[PET-OMAD-S (machine-learned potential)] Al3NP2 in C222, No. 21, neutral Cu interstitial (Cu_i), 24-atom host supercell, chemical potentials taken from the elemental phases: defect formation enthalpy ΔHf = 0.48 eV
[r²SCAN] (001)-oriented epsilon-Ti2N surface, 7.6 Å thick film: near-Fermi-level density of states (DOS, window half-width ≈ 0.2 eV) = 0.854 states/eV per atom
[HSE06@PBE] (10-10)-oriented SiSn surface in P6_3mc, No. 186, H-passivated thin film, t = 11.1 Å: conduction band minimum below the vacuum level = 3.39 eV
[GGA-PBEsol] HfZrGeTiO8 in I-4, No. 82: incompressibility = 220 GPa
[rev-vdW-DF2] GeSi4 in R3m, No. 160, neutral Si self-interstitial (Si_i), in the germanium-rich limit, using a cell of 30 atoms (remark: doubtful: it includes the strain energy of another functional's geometry): defect formation enthalpy ΔHf = 3.73 eV
[PET-OMAD-S (machine-learned potential)] (010)-oriented Rh2SiGe surface in Pmc2_1, No. 26, 6.4 Å thick film: γ_surf = 2.37 J m-2
[GGA-PBEsol] NaAgGeS3 in P2_1, No. 4 (remark: doubtful: it includes the strain energy of another functional's geometry): alloy formation enthalpy from the Cmc21 parent compounds Ag2GeS3 and Na2GeS3 = 6.728 meV per atom
[GGA-PBE] (001)-oriented tetragonal WSi2 surface, 11.8 Å thick film: computed energy gap = 0.00 eV [lab value: WSi2 (hexagonal, P6222): band gap 0.4 eV (film, resistivity vs temperature)]
[GGA-PBEsol] soda niter (NaNO3), F dopant on an O site (F_O), dopant: F, 8.33%: computed energy of the lowest unoccupied state relative to the highest occupied state = 0.771 eV
[LDA+U] MoW2O9 (molybdenum tungsten oxide) in Cmmm, No. 65 (remark: doubtful: the cell and its end members may not have kept one structure): alloy formation enthalpy from the P6/mmm parent compounds WO3 and MoO3 = 0.760 meV per atom
[PBE+D3(BJ)] tetragonal FeTe in P4/nmm, sheet, 1 layer: formation energy = 0.05 eV per atom
[GGA-PBEsol] HfZr3O8 (hafnium zirconium oxide) in Pmm2, No. 25, F dopant on an O site (F_O) (site 5 of 6), substitution level 1/16: computed largest spacing between adjacent energy levels near the Fermi level = 3.308 eV, computed energy of the lowest unoccupied state relative to the highest occupied state = 0.000 eV
[MACE-MPA-0 (machine-learned potential)] K4NaCl5 (potassium sodium chloride) in I4/m, No. 87, (001) surface plane, 6.1 Å thick film: γ_surf = 0.14 J m-2
[GGA-PBEsol] (001)-oriented monoclinic ZrO2 surface, 8.0 Å thick film: conduction band minimum below the vacuum level = 3.28 eV [lab value: ZrO2 (phase not stated): electron affinity 2.4 eV]
[GGA-PBEsol] TiMo intermetallic in Cmmm, No. 65, (010) surface plane, 4.7 Å thick film (remark: doubtful: it includes the strain energy of another functional's geometry): γ_surf = 2.47 J m-2
[GGA-PBEsol] Hf2ZrW3N6 in P-6, neutral W-on-Hf antisite (site 2 of 2), 36-atom cell: near-Fermi-level density of states (DOS, window half-width ≈ 0.4 eV) = 0.212 states/eV per atom
[optB88-vdW] SnPtSe4 (tin platinum selenide) in C2/m, No. 12, free-standing 2D crystal, 2 ML: conduction band minimum below the vacuum level = 5.06 eV
[GGA-PBE] In3Ga3AsPSb4 in Cm, No. 8: alloy formation enthalpy from the Cm parent compounds In3Ga3As2Sb4 and In3Ga3P2Sb4 = 2.858 meV per atom
[GGA-PBE] (100)-oriented LiNO2 surface in Imm2, No. 44, 9.9 Å thick film: average nearest-neighbor distance ⟨dNN⟩ = 1.447 Å, distance between the top and bottom atomic planes of the slab = 9.427 Å, minimum distance between any two atoms = 1.271 Å
[r²SCAN] WMo3C4 in Imm2, (100) surface, 7.2 Å film: workfunction = 4.36 eV
[HSE06+D3(BJ)] SnSiO4 in Pmn2_1, No. 31: computed direct gap Eg,dir = 3.493 eV
[GGA-PBE] HfZrTiSe6, sheet: conduction band minimum below the vacuum level = 5.23 eV
[PBE+D3(BJ)] zinc-blende SnC, Bi dopant on a Sn site (Bi_Sn), substitution level 1/16 (remark: doubtful: it includes the strain energy of another functional's geometry): substitution energy = 2.49 eV
[LDA] chalcopyrite CdGeAs2 in I-42d, (110) surface, 4.2 Å film: E_vac − E_VBM = 5.39 eV
[GGA-PBEsol] HfZr2N3 (hafnium zirconium nitride) in P-6m2, No. 187, W dopant on a Hf site (W_Hf), dopant: W, 16.7%: near-Fermi-level density of states (DOS, window half-width ≈ 0.4 eV) = 0.276 states/eV per atom
[GGA-PBEsol] Sr3Nb2TiO9 in P-3m1, neutral Sr vacancy (site 1 of 2), 30-atom cell: near-Fermi-level density of states (DOS, window half-width ≈ 0.4 eV) = 0.181 states/eV per atom
[SevenNet-0 (machine-learned potential)] TiNiGeSi in Pmn2_1, No. 31: formation energy = -0.47 eV per atom
[GGA-PBEsol] (010)-oriented W3GeSi5 surface in Cm, No. 8, 9.1 Å thick film: near-Fermi-level density of states (DOS, window half-width ≈ 0.2 eV) = 0.543 states/eV per atom
[r²SCAN] Zr3Ti10Mo2N15 (zirconium titanium molybdenum nitride) in C2/m, No. 12, large pair separation: near-Fermi-level density of states (DOS, window half-width ≈ 0.4 eV) = 0.376 states/eV per atom, energy change ΔE on forming the pair from isolated defects = -0.003 eV
[GGA-PBE] InGaZnO4 (indium gallium zinc oxide) in R3m, No. 160, (11-20) surface plane, 6.7 Å thick film: conduction band minimum below the vacuum level = 4.84 eV
[GGA-PBE] (11-20)-oriented ZnCd2Se2Te surface in P3m1, No. 156, 6.6 Å thick film: computed energy gap = 1.49 eV
[GGA-PBEsol] ZnSiN2 in P3m1, No. 156: computed largest spacing between adjacent energy levels near the Fermi level = 0.716 eV, computed energy of the lowest unoccupied state relative to the highest occupied state = 0.716 eV